Computed values

Calculations on SnSiGe2O8 (P-1, #2) with LDA yield a hole mass (harmonic mean over directions) of 1.349 m_e.